Calculated properties

Ba2MgGe2O7 (space group P-421m) by r²SCAN → average linear CTE at 1000 K 10.1 ×10⁻⁶ K⁻¹, average linear CTE at 1300 K 10.2 ×10⁻⁶ K⁻¹
calcium ferrite-type Al2MgO4 (space group Pnma, No. 62) by r²SCAN → average linear CTE at 200 K 6.6 ×10⁻⁶ K⁻¹, average linear CTE at 300 K 8.8 ×10⁻⁶ K⁻¹, average linear CTE at 400 K 10.0 ×10⁻⁶ K⁻¹, average linear CTE at 500 K 10.6 ×10⁻⁶ K⁻¹, average linear CTE at 700 K 11.3 ×10⁻⁶ K⁻¹, average linear CTE at 1000 K 11.6 ×10⁻⁶ K⁻¹; vs lab value: Al2MgO4 (cubic, Fd-3m): linear thermal expansion coefficient 7.6 10⁻⁶/K (298 K)
ScAl7N8 (space group Cm) by r²SCAN → average linear CTE at 200 K 1.7 ×10⁻⁶ K⁻¹, average linear CTE at 300 K 3.2 ×10⁻⁶ K⁻¹, average linear CTE at 400 K 4.2 ×10⁻⁶ K⁻¹, average linear CTE at 500 K 4.7 ×10⁻⁶ K⁻¹, average linear CTE at 700 K 5.3 ×10⁻⁶ K⁻¹, average linear CTE at 1000 K 5.7 ×10⁻⁶ K⁻¹
IrCa4O6 (space group R-3c, No. 167) by r²SCAN → average linear CTE at 100 K 6.2 ×10⁻⁶ K⁻¹, average linear CTE at 200 K 10.9 ×10⁻⁶ K⁻¹, average linear CTE at 300 K 12.7 ×10⁻⁶ K⁻¹, average linear CTE at 400 K 13.6 ×10⁻⁶ K⁻¹, average linear CTE at 500 K 14.0 ×10⁻⁶ K⁻¹, average linear CTE at 700 K 14.4 ×10⁻⁶ K⁻¹